First-principles data

Task: estimate the GGA-PBEsol result for TiHfPbSrO<sub>6</sub> (I-4, no. 82) (remark: doubtful: it includes the strain energy of another functional's geometry).
Answer: energy of mixing from Sr2HfTiO6 and Pb2HfTiO6 in the I4/m structure -1.144 meV/atom